Calculated properties

| Crystal | Space group | Method | Result | measured |
|---|---|---|---|---|
| SnS2 | I-42d | r2SCAN meta-GGA | formation enthalpy -0.41 eV per atom | SnS2 (hexagonal, P-3m1): formation enthalpy -153.6 kJ/mol (298.15 K) |
| Mg2Cd2TeSe3 | C2 | HSEsol | magnetic moment 0.00 Bohr magnetons per atom | - |